formula  symmetry  system  theory  remark  result  experiment
Ta  #225  -  PBE  -  density of states within about 0.2 eV of the Fermi level 1.176 states/eV per atom; mean Fermi velocity 5.799 10⁵ m/s  -
Cu3Rh  #65  under biaxial strain of +1.5% in the (001) plane, other dimensions fixed  PBEsol  -  density of states within about 0.2 eV of the Fermi level 0.745 states/eV per atom; mean Fermi velocity 3.785 10⁵ m/s; energy relative to the unstrained cell 6.290 meV/atom; mean in-plane stress, positive in tension 5.841 GPa  -
CaO6SnTi2  #123  -  PBE  -  formation energy -2.66 eV/atom  -
MgO  #225  under uniaxial strain of -0.8% in the [111] direction  PBE+D3(BJ)  -  mean electronic relative permittivity 3.147; long-wavelength refractive index (mean over directions) 1.774; birefringence (extraordinary less ordinary index) -0.003  unstrained MgO (Fm-3m): refractive index 1.736 (visible spectrum); unstrained MgO (NaCl type, Fm-3m): electronic permittivity 3
NdLa  R-3m  +0.75% biaxial strain in the (0001) plane  PBE  -  net magnetic moment 2.07 μB/atom  -
Ba2O6TaTi  #123  uniaxial [001] strain of +2.4%, laterally clamped  PBE  -  computed band gap 0.00 eV  -
C2SiTi  #186  in the unit cell of HfSiC2  PBEsol  -  mean distance to the nearest neighbour 2.003 Å; mean distance from the Ti site to its 4 nearest neighbours 2.082 Å  -
Ca2In2O5  #46  -  LDA  doubtful: it includes the strain energy of another functional's geometry  formation energy -2.50 eV/atom  -
Mn2GaAl2Ge  P4mm  -  PBEsol  -  net magnetic moment 0.64 μB/atom  -
Ca2CrO6Ru  #123  -  r2SCAN  -  computed gap between filled and empty bands at the mesh's k-points, which can be wider than the band gap (0 if under 0.1 eV) 0.00 eV  -
CoCuMn2Sb2  #115  -  PBEsol  -  density of states within about 0.2 eV of the Fermi level 0.285 states/eV per atom; spin polarisation near the Fermi level 88.38 %; largest spin moment on one atom 3.586 μB  -
Hg7SeSTe5  Cm  +0.75% biaxial strain in the (001) plane  Stillinger-Weber (force field)  -  volume 31.7 Å³/atom  -